Relaxed structures from a DFT study of Pt on Si's site next to Zn on Si's site in Si (Fd-3m)

They can include metastable forms and reference structures, such as a clean host or a free molecule. Learned potentials proposed many of the starting structures, and made any amorphous part.

A periodic cell (PtSi254Zn), relaxed in HSE06:
256
Lattice="-10.8781 10.8781 10.8781 10.8781 -10.8781 10.8781 10.8781 10.8781 -10.8781" pbc="T T T"
Si 9.519 9.518 -9.52
Si 8.158 10.876 -8.157
Si 9.516 6.798 -6.799
Si 12.237 9.516 -6.797
Si 10.875 5.438 -5.438
Si 8.155 8.16 -5.441
Si 13.595 8.155 -5.435
Si 5.47 10.911 -5.435
Si 9.511 4.083 -4.078
Si 14.955 4.077 -4.078
Si 6.776 6.811 -4.092
Si 12.235 6.793 -4.074
Si 9.516 9.518 -4.079
Si 4.097 9.634 -4.061
Si 6.822 12.262 -4.078
Si 4.082 14.96 -4.076
Si 5.429 2.735 -2.73
Si 10.874 2.721 -2.719
Si 16.313 2.717 -2.717
Si 8.143 5.449 -2.73
Si 13.596 5.431 -2.712
Si 5.423 8.189 -2.735
Si 10.875 8.157 -2.719
Si 2.723 10.911 -2.688
Si 8.16 10.881 -2.718
Si 5.442 13.601 -2.716
Si 2.721 16.318 -2.72
Si 4.08 1.366 -1.364
Si 9.517 1.361 -1.358
Si 14.953 1.356 -1.357
Si 20.394 1.357 -1.358
Si 1.357 4.078 -1.359
Si 6.793 4.085 -1.365
Si 17.672 4.076 -1.357
Si 4.067 6.811 -1.382
Si 9.511 6.797 -1.364
Si 14.955 6.797 -1.358
Si 6.799 9.52 -1.359
Si 12.236 9.517 -1.361
Si 12.235 4.067 -1.348
Si 4.08 12.262 -1.336
Si 0 -0.001 0.001
Si 5.44 0.003 -0.002
Si 10.879 -0.001 0.002
Si 16.305 0.002 0.01
Si 2.719 2.718 0.001
Si 8.154 2.723 -0.004
Si 13.598 2.702 0.017
Si 19.033 2.718 0.002
Si -0.004 5.437 0.002
Si 5.429 5.449 -0.016
Si 10.874 5.438 -0.002
Si 16.313 5.436 0.002
Si 2.718 8.16 -0.003
Si 8.159 8.159 0.001
Si 13.596 8.158 0
Si 0.001 10.876 0
Si 5.44 10.881 0.002
Si 2.721 13.613 0.016
Si 4.079 -1.358 1.359
Si 9.544 -1.356 1.386
Si 14.947 -1.375 1.376
Si 12.233 1.333 1.386
Si 1.36 1.359 1.361
Si 6.801 1.361 1.358
Si 17.673 1.356 1.363
Si -1.362 4.077 1.362
Si 4.08 4.083 1.353
Si 9.517 4.077 1.358
Si 14.953 4.076 1.363
Si 1.359 6.798 1.358
Si 6.794 6.797 1.353
Si 12.235 6.798 1.359
Si -1.362 9.518 1.361
Si 4.079 9.518 1.358
Si 9.519 9.517 1.36
Si 1.36 12.239 1.361
Si 6.801 12.24 1.362
Si -1.358 14.955 1.357
Si 4.081 14.97 1.371
Si 1.36 17.675 1.357
Si 5.438 -2.717 2.72
Si 2.719 -0.002 2.721
Si 8.16 -0.002 2.72
Si 0 2.719 2.72
Si 5.44 2.721 2.716
Si 10.879 2.718 2.72
Si 16.305 2.71 2.718
Si 2.721 5.438 2.717
Si 8.157 5.438 2.716
Si 13.595 5.439 2.72
Si -0.001 8.156 2.718
Si 5.439 8.157 2.717
Si 10.879 8.159 2.721
Si -2.719 10.877 2.72
Si 2.721 10.879 2.718
Si 8.159 10.877 2.72
Si 0 13.597 2.72
Si 5.443 13.604 2.721
Si -2.718 16.315 2.716
Si 2.718 16.323 2.726
Si -0.002 19.035 2.719
Si 10.933 -2.675 2.775
Si 13.552 -0.055 2.775
Si 4.079 -4.077 4.082
Si 9.534 -4.07 4.094
Si 6.8 -1.361 4.08
Si 17.674 -1.359 4.079
Si 9.544 1.333 4.075
Si 14.947 1.344 4.094
Si -1.359 1.361 4.079
Si 4.079 1.361 4.077
Si 1.361 4.08 4.078
Si 6.81 4.067 4.077
Si 12.238 4.078 4.08
Si 17.67 4.072 4.084
Si -1.363 6.797 4.08
Si 4.084 6.793 4.077
Si 9.517 6.798 4.077
Si 14.954 6.799 4.083
Si -4.081 9.52 4.081
Si 1.362 9.516 4.079
Si 6.797 9.517 4.078
Si -1.359 12.237 4.08
Si 4.08 12.24 4.08
Si 9.517 12.236 4.08
Si -4.078 14.956 4.077
Si 1.358 14.958 4.081
Pt 12.372 -1.495 4.214
Si 5.437 -5.439 5.441
Si 8.156 -2.722 5.442
Si 10.933 -0.055 5.394
Si -0.002 0.001 5.441
Si 5.438 -0.001 5.436
Si -2.704 2.735 5.44
Si 2.719 2.719 5.438
Si 8.175 2.702 5.44
Si 13.6 2.722 5.442
Si -5.439 5.44 5.441
Si 0.006 5.445 5.437
Si 5.447 5.431 5.437
Si 10.879 5.439 5.436
Si -2.72 8.16 5.439
Si 2.723 8.154 5.437
Si 8.158 8.158 5.438
Si -5.439 10.881 5.44
Si 0.001 10.876 5.439
Si 5.432 10.871 5.437
Si -2.719 13.596 5.439
Si 2.718 13.597 5.439
Si 8.142 13.581 5.441
Zn 13.814 -2.937 5.655
Si 14.945 -6.777 6.787
Si 6.796 -4.083 6.802
Si 12.121 -4.098 6.818
Si 4.079 -1.363 6.796
Si 9.534 -1.375 6.789
Si 12.252 1.344 6.789
Si 1.36 1.362 6.8
Si 6.801 1.356 6.795
Si -1.349 4.092 6.801
Si 4.081 4.077 6.797
Si 9.522 4.076 6.795
Si -4.078 6.8 6.801
Si 1.363 6.801 6.799
Si 6.8 6.797 6.797
Si 12.241 6.799 6.796
Si -6.794 9.52 6.804
Si -1.361 9.52 6.799
Si 4.076 9.515 6.799
Si 9.515 9.518 6.8
Si -4.084 12.244 6.8
Si 1.357 12.239 6.799
Si 6.786 12.226 6.801
Si 13.567 -5.424 8.143
Si 8.168 0.002 8.147
Si 10.876 2.71 8.147
Si 10.874 -8.161 8.16
Si 8.154 -5.443 8.162
Si 5.437 -2.722 8.159
Si 10.844 -2.724 8.191
Si 2.718 -0.007 8.152
Si 0.001 2.725 8.163
Si 5.441 2.717 8.154
Si -2.717 5.443 8.161
Si 2.721 5.439 8.157
Si 8.161 5.436 8.154
Si -5.432 8.16 8.166
Si 0.001 8.161 8.158
Si 5.439 8.156 8.157
Si 10.884 8.16 8.152
Si -8.158 10.881 8.159
Si -2.721 10.881 8.159
Si 2.717 10.877 8.158
Si 8.152 10.876 8.163
Si 9.493 -4.081 9.542
Si 6.805 -1.364 9.512
Si 12.237 -1.359 9.516
Si 4.081 1.348 9.505
Si -1.358 1.362 9.521
Si 9.521 1.356 9.515
Si -4.077 4.084 9.521
Si 1.364 4.085 9.525
Si 6.801 4.076 9.514
Si 12.242 4.072 9.512
Si -6.798 6.8 9.52
Si -1.357 6.802 9.521
Si 4.082 6.795 9.516
Si 9.529 6.796 9.505
Si -9.517 9.52 9.517
Si -4.068 9.521 9.53
Si 1.36 9.517 9.52
Si 6.792 9.514 9.525
Si 8.142 -2.721 10.894
Si 0 -0.001 10.879
Si 5.443 -0.002 10.872
Si -2.718 2.722 10.88
Si 2.721 2.703 10.862
Si 8.16 2.718 10.875
Si -5.437 5.443 10.88
Si 5.442 5.436 10.874
Si 10.879 5.434 10.872
Si -0.002 5.45 10.888
Si -8.159 8.16 10.878
Si -2.703 8.158 10.895
Si 2.722 8.156 10.875
Si 8.175 8.157 10.862
Si 6.786 -4.082 12.249
Si 4.08 -1.36 12.235
Si 1.36 1.358 12.237
Si 6.801 1.357 12.236
Si -1.357 4.082 12.241
Si 4.08 4.055 12.213
Si -4.077 6.802 12.241
Si 6.822 6.797 12.213
Si 1.374 6.808 12.254
Si 8.152 -5.444 13.599
Si 5.432 -2.718 13.604
Si 2.721 0.001 13.597
Si 0.002 2.719 13.6
Si 5.44 2.717 13.594
Si 2.724 5.407 13.564
Si -2.71 5.45 13.596
Si 5.471 8.154 13.564
Si 4.099 6.779 14.841
Si 1.361 -1.359 14.959
Si 4.079 1.361 14.957
Si -4.073 4.085 14.962
Si 1.359 4.081 14.957
Si 2.723 -2.718 16.321
Si -0.001 0.001 16.319
Si 2.718 2.722 16.316
Si -0.034 5.407 16.322
Si 5.424 5.453 16.287
Si 1.359 1.361 17.677
Si -1.385 4.055 17.678

A periodic cell (PtSi254Zn, charge -1, net moment 1 μB), relaxed in HSE06:
256
Lattice="-10.8781 10.8781 10.8781 10.8781 -10.8781 10.8781 10.8781 10.8781 -10.8781" pbc="T T T"
Si 10.874 10.875 -10.875
Si 10.868 8.156 -8.155
Si 9.498 6.806 -6.792
Si 12.231 9.514 -6.794
Si 9.513 12.238 -6.798
Si 10.868 5.443 -5.442
Si 8.127 8.166 -5.432
Si 13.595 8.156 -5.442
Si 10.869 10.876 -5.436
Si 8.15 13.596 -5.441
Si 4.077 4.086 -4.076
Si 9.51 4.083 -4.08
Si 14.957 4.083 -4.082
Si 6.766 6.806 -4.068
Si 12.23 6.804 -4.084
Pt 4.129 9.478 -4.122
Si 9.502 9.518 -4.08
Si 6.773 12.23 -4.1
Si 2.794 10.816 -2.779
Si 5.435 2.721 -2.722
Si 10.873 2.724 -2.723
Si 16.316 2.721 -2.721
Si 2.704 5.406 -2.684
Si 8.147 5.446 -2.717
Si 13.595 5.45 -2.73
Si 5.366 8.131 -2.677
Si 10.869 8.162 -2.722
Si 8.128 10.87 -2.728
Si 5.442 13.598 -2.725
Si 2.723 16.317 -2.721
Si 4.079 1.358 -1.357
Si 14.957 1.362 -1.362
Si 6.797 4.075 -1.357
Si 12.234 4.093 -1.374
Si 9.512 6.8 -1.36
Si 1.39 9.498 -1.388
Si 6.772 9.499 -1.368
Si 12.231 9.522 -1.361
Si 4.09 12.214 -1.383
Si 9.498 12.231 -1.367
Si 1.365 14.951 -1.365
Si 1.358 4.051 -1.335
Si 4.068 6.746 -1.319
Si 5.438 -0.002 0.001
Si 10.875 0.003 -0.003
Si 16.314 -0.002 0.001
Si 2.716 2.698 0.02
Si 8.158 2.717 0
Si 13.594 2.74 -0.022
Si -0.003 5.435 0.003
Si 5.441 5.409 0.03
Si 10.875 5.443 -0.003
Si 2.721 8.145 0.006
Si 8.15 8.157 -0.002
Si 0.024 10.869 -0.019
Si 5.442 10.873 0
Si 10.869 10.883 -0.002
Si 2.724 13.581 -0.017
Si 0.004 16.312 -0.004
Si 2.717 19.036 0.003
Si 12.237 1.385 1.331
Si 14.953 4.1 1.337
Si -1.349 9.517 1.349
Si 4.079 -1.362 1.363
Si 14.955 -1.356 1.366
Si 20.389 -1.361 1.362
Si 1.356 1.345 1.373
Si 6.798 1.357 1.363
Si 17.675 1.363 1.355
Si -1.362 4.078 1.362
Si 4.075 4.057 1.38
Si 9.516 4.082 1.359
Si 1.356 6.794 1.365
Si 6.797 6.795 1.364
Si 12.235 6.803 1.357
Si 4.078 9.515 1.359
Si 9.512 9.519 1.357
Si 1.364 12.233 1.353
Si 6.798 12.238 1.359
Si 4.08 14.948 1.35
Si -1.358 14.957 1.359
Si 1.355 17.676 1.362
Si 5.443 -2.72 2.721
Si 10.891 -2.683 2.728
Si 2.717 -0.01 2.73
Si 8.161 0.001 2.719
Si 13.583 0.035 2.686
Si 19.026 0.003 2.725
Si -0.003 2.717 2.723
Si 5.438 2.707 2.734
Si 10.875 2.722 2.715
Si 16.319 2.75 2.689
Si -2.721 5.443 2.72
Si 2.718 5.435 2.724
Si 8.157 5.44 2.723
Si 13.596 5.444 2.715
Si 0 8.158 2.721
Si 5.439 8.159 2.721
Si 10.874 8.161 2.717
Si -2.711 10.877 2.712
Si 2.723 10.877 2.719
Si 8.161 10.883 2.721
Si 0.004 13.594 2.714
Si 5.442 13.601 2.72
Si 2.719 16.312 2.714
Si 14.948 1.401 4.025
Si 9.548 -4.069 4.09
Si 15.046 -4.07 4.088
Si 6.805 -1.361 4.081
Si 12.234 -1.278 4.057
Si 17.646 -1.348 4.084
Si 4.077 1.35 4.09
Si 9.502 1.379 4.083
Si 1.357 4.077 4.083
Si 6.789 4.087 4.083
Si 12.234 4.084 4.075
Si -1.361 6.801 4.081
Si 4.076 6.8 4.081
Si 9.517 6.8 4.081
Si -4.076 9.52 4.076
Si 1.363 9.516 4.079
Si 6.799 9.521 4.08
Si -1.348 12.229 4.077
Si 4.079 12.241 4.079
Si -4.062 14.94 4.084
Si 1.355 14.959 4.078
Si 4.08 17.674 4.076
Zn 13.466 -2.823 5.337
Si 5.443 -5.437 5.438
Si 8.171 -2.718 5.44
Si 5.443 -0.005 5.443
Si 10.866 0.022 5.42
Si 16.248 0.043 5.408
Si 2.716 2.716 5.444
Si 8.147 2.732 5.439
Si 13.599 2.725 5.426
Si -5.439 5.441 5.439
Si -0.004 5.437 5.441
Si 5.432 5.443 5.442
Si 10.878 5.441 5.438
Si -2.721 8.159 5.44
Si 2.717 8.156 5.441
Si 8.157 8.16 5.44
Si 0.006 10.872 5.44
Si 5.434 10.876 5.439
Si -2.706 13.584 5.436
Si 2.717 13.601 5.438
Si 8.153 13.593 5.441
Si -5.415 16.297 5.435
Si 10.89 -5.431 5.476
Si 6.805 -4.077 6.797
Si 4.078 -1.361 6.797
Si 9.538 -1.362 6.797
Si 12.269 1.33 6.779
Si 1.353 1.359 6.802
Si 6.802 1.358 6.801
Si -1.366 4.077 6.799
Si 4.077 4.078 6.802
Si 9.53 4.068 6.797
Si 14.957 4.079 6.795
Si -4.079 6.799 6.801
Si 1.357 6.796 6.802
Si 6.802 6.795 6.8
Si 12.241 6.799 6.796
Si -1.359 9.517 6.8
Si 4.077 9.515 6.8
Si 9.519 9.52 6.798
Si -4.08 12.238 6.797
Si 1.359 12.239 6.799
Si 6.794 12.235 6.797
Si 12.233 -4.102 6.881
Si 10.903 2.699 8.149
Si 10.875 -8.162 8.161
Si 8.161 -5.439 8.16
Si 5.443 -2.715 8.154
Si 10.865 -2.739 8.181
Si 2.717 0 8.158
Si 8.17 -0.006 8.153
Si -0.009 2.718 8.163
Si 5.44 2.717 8.159
Si -2.717 5.44 8.163
Si 2.716 5.436 8.163
Si 8.167 5.431 8.157
Si -5.444 8.159 8.156
Si 0 8.158 8.162
Si 5.439 8.154 8.161
Si 10.884 8.159 8.153
Si -8.159 10.88 8.158
Si -2.723 10.878 8.157
Si 2.718 10.878 8.16
Si 8.155 10.876 8.158
Si 6.798 -6.796 9.515
Si 4.077 -4.068 9.509
Si 9.502 -4.076 9.538
Si 6.802 -1.357 9.517
Si 4.077 1.36 9.519
Si 9.532 1.353 9.512
Si -4.08 4.079 9.518
Si 1.353 4.08 9.525
Si 6.802 4.076 9.518
Si -6.799 6.798 9.521
Si -1.356 6.798 9.526
Si 4.078 6.796 9.522
Si 9.53 6.796 9.509
Si -9.519 9.518 9.519
Si -4.084 9.517 9.515
Si 1.361 9.518 9.521
Si 6.798 9.517 9.518
Si -1.362 12.237 9.515
Si 9.516 12.235 9.517
Si 8.158 -8.158 10.875
Si 5.438 -5.424 10.865
Si 2.716 -2.715 10.875
Si 8.147 -2.72 10.89
Si 5.44 0.001 10.875
Si -2.719 2.723 10.881
Si 2.72 2.722 10.88
Si 8.168 2.715 10.873
Si -5.436 5.439 10.881
Si 0.011 5.45 10.895
Si 5.442 5.437 10.88
Si -2.725 8.161 10.874
Si 2.722 8.16 10.884
Si 8.172 8.155 10.864
Si 6.789 -4.075 12.245
Si 4.077 -1.356 12.236
Si 1.353 1.366 12.238
Si 6.802 1.36 12.235
Si -1.356 4.084 12.242
Si 4.075 4.086 12.244
Si -4.073 6.797 12.242
Si 6.816 6.804 12.22
Si -1.364 9.515 12.232
Si 1.371 6.811 12.263
Si 5.432 -2.716 13.601
Si 2.716 0.004 13.595
Si 0.011 2.737 13.608
Si 5.442 2.722 13.596
Si 8.156 5.438 13.596
Si -2.702 5.451 13.609
Si 2.754 5.468 13.626
Si 5.463 8.155 13.577
Si 6.797 -6.794 14.953
Si 4.076 -4.078 14.959
Si 1.357 -1.357 14.955
Si -1.356 1.367 14.957
Si 4.078 1.364 14.955
Si -4.073 4.084 14.956
Si 1.371 4.105 14.969
Si 2.717 -2.718 16.314
Si 0 0.004 16.317
Si 5.439 0.002 16.313
Si 2.722 2.726 16.318
Si 4.077 -1.358 17.673
Si 1.361 1.363 17.676
Si -1.365 4.074 17.674

A periodic cell (PtSi254Zn), relaxed in DD-r2SCAN (8.5% exact exchange):
256
Lattice="-10.8755 10.8755 10.8755 10.8755 -10.8755 10.8755 10.8755 10.8755 -10.8755" pbc="T T T"
Si 9.517 9.516 -9.517
Si 10.874 8.155 -8.157
Si 8.156 10.873 -8.154
Si 9.514 6.797 -6.797
Si 12.234 9.514 -6.795
Si 6.792 14.948 -6.793
Si 10.872 5.437 -5.436
Si 8.153 8.158 -5.439
Si 13.592 8.153 -5.434
Si 5.464 10.902 -5.431
Si 9.509 4.082 -4.077
Si 14.952 4.077 -4.076
Si 6.776 6.808 -4.089
Si 12.232 6.793 -4.073
Si 9.514 9.516 -4.078
Si 4.09 9.612 -4.066
Si 6.818 12.256 -4.077
Si 4.081 14.956 -4.075
Si 5.428 2.733 -2.728
Si 10.872 2.72 -2.718
Si 16.309 2.717 -2.717
Si 8.142 5.447 -2.728
Si 13.593 5.431 -2.712
Si 5.422 8.184 -2.734
Si 10.872 8.155 -2.718
Si 2.725 10.902 -2.692
Si 8.157 10.878 -2.717
Si 5.44 13.597 -2.716
Si 2.72 16.314 -2.719
Si 4.079 1.365 -1.363
Si 9.514 1.361 -1.357
Si 14.95 1.356 -1.357
Si 20.389 1.357 -1.357
Si 1.358 4.079 -1.359
Si 6.792 4.083 -1.364
Si 17.668 4.076 -1.357
Si 4.067 6.808 -1.38
Si 9.509 6.796 -1.363
Si 14.952 6.796 -1.358
Si 6.796 9.517 -1.359
Si 12.233 9.515 -1.36
Si 1.363 14.948 -1.364
Si 12.232 4.068 -1.349
Si 4.079 12.256 -1.338
Si 0 0 0.001
Si 5.438 0.003 -0.001
Si 10.876 -0.001 0.001
Si 16.303 0.002 0.009
Si 2.718 2.719 0
Si 8.153 2.722 -0.003
Si 13.595 2.705 0.014
Si 19.029 2.717 0.002
Si -0.003 5.436 0.002
Si 5.428 5.447 -0.014
Si 10.872 5.437 -0.001
Si 16.309 5.436 0.002
Si 2.717 8.158 -0.003
Si 8.156 8.157 0
Si 0.002 10.873 0
Si 5.439 10.879 0.002
Si 2.72 13.608 0.015
Si 4.078 -1.357 1.359
Si 9.538 -1.356 1.382
Si 14.946 -1.375 1.374
Si 12.231 1.337 1.382
Si 1.36 1.359 1.36
Si 6.798 1.361 1.359
Si 17.67 1.356 1.363
Si -1.362 4.076 1.362
Si 4.079 4.082 1.354
Si 9.514 4.076 1.359
Si 14.95 4.076 1.363
Si 1.359 6.797 1.358
Si 6.793 6.796 1.354
Si 12.232 6.797 1.359
Si -1.361 9.516 1.361
Si 4.078 9.516 1.358
Si 9.516 9.515 1.36
Si 1.359 12.236 1.361
Si 6.799 12.237 1.362
Si -1.358 14.952 1.358
Si 4.079 14.965 1.369
Si 1.359 17.671 1.357
Si 5.437 -2.717 2.72
Si 2.718 -0.001 2.72
Si 8.157 -0.001 2.72
Si 0 2.718 2.72
Si 5.438 2.72 2.716
Si 10.876 2.718 2.72
Si 16.303 2.711 2.717
Si 2.72 5.437 2.716
Si 8.155 5.437 2.716
Si 13.592 5.438 2.72
Si -0.001 8.155 2.718
Si 5.438 8.155 2.716
Si 10.876 8.157 2.72
Si -2.719 10.875 2.72
Si 2.72 10.876 2.718
Si 8.157 10.875 2.72
Si 0 13.594 2.72
Si 5.441 13.6 2.72
Si -2.718 16.312 2.716
Si 2.717 16.319 2.725
Si 10.922 -2.68 2.766
Si 13.555 -0.047 2.766
Si 4.078 -4.076 4.082
Si 9.53 -4.071 4.094
Si 6.798 -1.36 4.079
Si 17.669 -1.359 4.078
Si 9.538 1.337 4.075
Si 14.946 1.345 4.094
Si -1.359 1.361 4.079
Si 4.078 1.36 4.076
Si 1.36 4.079 4.077
Si 6.806 4.069 4.076
Si 12.235 4.077 4.079
Si -1.362 6.796 4.079
Si 4.082 6.793 4.076
Si 9.515 6.797 4.076
Si 14.951 6.797 4.082
Si -4.08 9.518 4.08
Si 1.361 9.514 4.078
Si 6.796 9.515 4.077
Si -1.36 12.235 4.079
Si 4.079 12.237 4.079
Si 9.514 12.234 4.079
Si -4.079 14.954 4.077
Si 1.357 14.955 4.08
Pt 12.34 -1.465 4.184
Si 5.436 -5.438 5.44
Si 8.154 -2.721 5.44
Si -0.002 0.001 5.44
Si 5.437 -0.001 5.436
Si 10.921 -0.046 5.4
Si -2.705 2.733 5.439
Si 2.719 2.719 5.437
Si 8.17 2.705 5.439
Si 13.596 2.721 5.44
Si -5.438 5.439 5.44
Si 0.005 5.443 5.437
Si 5.444 5.431 5.437
Si 10.876 5.438 5.436
Si -2.719 8.158 5.438
Si 2.722 8.153 5.436
Si 8.156 8.156 5.437
Si -5.438 10.878 5.439
Si 0.001 10.874 5.438
Si 5.432 10.87 5.437
Si -2.719 13.594 5.437
Si 2.717 13.594 5.438
Si 8.142 13.58 5.439
Zn 13.77 -2.895 5.614
Si 14.943 -6.777 6.787
Si 6.795 -4.081 6.8
Si 12.138 -4.09 6.809
Si 4.078 -1.362 6.795
Si 9.53 -1.375 6.79
Si 12.25 1.345 6.79
Si 1.359 1.362 6.799
Si 6.799 1.356 6.794
Si -1.35 4.089 6.799
Si 4.079 4.077 6.796
Si 9.519 4.076 6.794
Si -4.077 6.799 6.799
Si 1.362 6.8 6.797
Si 6.798 6.796 6.796
Si 12.237 6.797 6.795
Si -6.793 9.518 6.802
Si -1.361 9.518 6.798
Si 4.075 9.513 6.797
Si 9.513 9.516 6.799
Si -4.082 12.241 6.799
Si 1.357 12.236 6.798
Si 6.786 12.225 6.799
Si 13.567 -5.422 8.141
Si 8.164 0.002 8.147
Si 10.873 2.711 8.147
Si 10.872 -8.158 8.158
Si 8.153 -5.441 8.16
Si 5.436 -2.72 8.157
Si 10.848 -2.726 8.183
Si 2.717 -0.006 8.151
Si 0 2.724 8.161
Si 5.439 2.717 8.153
Si -2.717 5.441 8.159
Si 2.72 5.438 8.156
Si 8.158 5.436 8.153
Si -5.432 8.158 8.163
Si 0 8.159 8.156
Si 5.437 8.155 8.156
Si 10.881 8.158 8.151
Si -8.156 10.878 8.157
Si -2.721 10.879 8.158
Si 2.716 10.875 8.156
Si 8.151 10.875 8.161
Si 9.494 -4.079 9.537
Si 6.802 -1.364 9.511
Si 12.234 -1.359 9.513
Si 4.079 1.35 9.505
Si -1.358 1.361 9.518
Si 9.519 1.356 9.514
Si -4.077 4.082 9.518
Si 1.363 4.083 9.522
Si 6.799 4.076 9.512
Si -6.796 6.799 9.518
Si -1.357 6.801 9.519
Si 4.081 6.794 9.514
Si 9.525 6.796 9.505
Si -9.515 9.518 9.515
Si -4.069 9.519 9.526
Si 1.36 9.515 9.517
Si 6.792 9.512 9.522
Si 2.717 -2.719 10.876
Si 8.142 -2.72 10.89
Si 0 -0.001 10.876
Si 5.441 -0.001 10.87
Si -2.718 2.721 10.877
Si 2.72 2.704 10.862
Si 8.158 2.717 10.873
Si -5.436 5.441 10.878
Si -0.002 5.447 10.884
Si 5.44 5.435 10.873
Si 10.876 5.434 10.87
Si -8.157 8.158 10.876
Si -2.706 8.156 10.889
Si 2.721 8.154 10.873
Si 8.171 8.155 10.862
Si 6.786 -4.08 12.245
Si 4.079 -1.36 12.233
Si 1.359 1.358 12.234
Si 6.799 1.357 12.233
Si -1.357 4.081 12.238
Si 4.079 4.057 12.214
Si -4.076 6.801 12.239
Si 1.374 6.804 12.249
Si 6.818 6.796 12.214
Si 8.151 -5.442 13.595
Si 5.432 -2.717 13.6
Si 2.72 0.001 13.594
Si 0.002 2.719 13.597
Si 5.439 2.717 13.592
Si -2.711 5.447 13.593
Si 2.725 5.411 13.568
Si 5.464 8.15 13.568
Si 4.09 6.785 14.858
Si 1.361 -1.359 14.956
Si 4.078 1.361 14.954
Si -4.073 4.083 14.958
Si 1.358 4.081 14.953
Si 2.722 -2.717 16.317
Si -0.001 0.001 16.315
Si 2.717 2.722 16.312
Si -0.027 5.411 16.32
Si 5.422 5.453 16.287
Si 1.359 1.361 17.673
Si -1.381 4.057 17.674
